Simulation summary

Ti_1 on Ir(110) was studied in transition-state theory on RPBE with PBEsol's prefactor (remark: the same calculation in r2SCAN+rVV10 missed its lab check on barriers), where its jump rate per path in the next-easiest direction after the easiest at 25 °C equals 6.9e-10 s⁻¹, its jump rate per path in the next-easiest direction after the easiest at 100 °C equals 1.4e-05 s⁻¹, its jump rate per path in the next-easiest direction after the easiest at 250 °C equals 1.2 s⁻¹ and its jump rate per path in the next-easiest direction after the easiest at 400 °C equals 640 s⁻¹. B_1 on W(211) was studied in transition-state theory on PBEsol (remark: the same calculation in r2SCAN+rVV10 missed its lab check on barriers; the saddle lies beneath the surface; the prefactor is assumed, and may be tenfold off), where its jump rate per path in the next-easiest direction after the easiest at 25 °C equals 5.9e-14 s⁻¹, its jump rate per path in the next-easiest direction after the easiest at 100 °C equals 1.1e-08 s⁻¹, its jump rate per path in the next-easiest direction after the easiest at 250 °C equals 0.012 s⁻¹ and its jump rate per path in the next-easiest direction after the easiest at 400 °C equals 28 s⁻¹. Within transition-state theory on r2SCAN+rVV10, a single Sb adatom on Si(100)-(2×1), with one H on each dimer atom (remark: this method missed its lab check on barriers; the search for paths was incomplete; a lower route may have been missed) is found to have a jump rate per path in the next-easiest direction after the easiest at 25 °C of 8.4e-22 s⁻¹, a jump rate per path in the next-easiest direction after the easiest at 100 °C of 4.9e-15 s⁻¹, a jump rate per path in the next-easiest direction after the easiest at 250 °C of 2.6e-07 s⁻¹ and a jump rate per path in the next-easiest direction after the easiest at 400 °C of 0.0048 s⁻¹. Within transition-state theory on RPBE with r2SCAN+rVV10's prefactor, one Mn adatom on strained Cu(110) (εxx = εyy = +1.5%) (remark: not checked against measurements) is found to have a jump rate per path in the next-easiest direction after the easiest at 25 °C of 4.8e-05 s⁻¹, a jump rate per path in the next-easiest direction after the easiest at 100 °C of 0.12 s⁻¹, a jump rate per path in the next-easiest direction after the easiest at 250 °C of 850 s⁻¹ and a jump rate per path in the next-easiest direction after the easiest at 400 °C of 120000 s⁻¹.